First-principles data

Crystal & Space group & System & Functional & Result \\
\hline
tetragonal AlCu2AgS4 & I-42m, no. 121 & - & r2SCAN & D(E) averaged from about 0.2 eV below to about 0.2 eV above EF 0.759 states/eV per atom \\
Ga2NP & R3m & +2% uniaxial strain along [1-100] & optB88-vdW & D(E) averaged from about 0.2 eV below to about 0.2 eV above EF 0.074 states/eV per atom \\
hexagonal CuIn & P63/mmc, no. 194 & at 5 gigapascals & LDA & D(E) averaged from about 0.2 eV below to about 0.2 eV above EF 0.430 states/eV per atom; average electron speed at the Fermi level 10.40 10⁵ m/s \\
Nb5Cr & Cmmm & at 20 GPa & MS-PBEl & D(E) averaged from about 0.2 eV below to about 0.2 eV above EF 1.111 states/eV per atom \\